Simulation summary

MnFe$_{2}$PtCo$_{8}$ [No. 25] by LDA → magnetic moment 1.09 μB per atom
Ti$_{2}$V$_{8}$MnBi$_{5}$ [No. 97] by PBE → magnetic moment 0.06 μB per atom